Calculated properties

| Formula | Symmetry | Method | Remark | Top optical phonon [cm⁻¹] |
|---|---|---|---|---|
| Ca3Pd2 | P4/mbm | DFT (PBEsol) | without LO-TO splitting | 218 |
| CsTlTeSe2 | C2/m | MACE-MPA-0+D3(BJ) (machine-learned potential) | without LO-TO splitting | 171 |
| Rh4Pt5Zn | P4/mmm | DFT (PBEsol) | without LO-TO splitting | 223 |
| TaRuCu₂ | I4/mmm, no. 139 | DFT (PBEsol) | without LO-TO splitting | 239 |
| Li4BaBi2 | R-3m | DFT (PBEsol) | without LO-TO splitting | 353 |
| TaCo₂Al₅ | I4/mmm, no. 139 | DFT (PBEsol) | without LO-TO splitting | 394 |
| TaAuAl | P4/nmm, no. 129 | DFT (PBEsol) | without LO-TO splitting | 265 |
| CuSnSbSe₃ | P2₁/m, no. 11 | DFT (PBEsol) | without LO-TO splitting | 175 |